{"compound": "Pm-3m HoMg(110)/Pmc2_1 AlInN2(100) [wurtzite (11-20)] stack", "method": "r2SCAN+rVV10", "shortest interfacial contact distance [Å]": 2.12, "interface dipole [eV]": 0.35}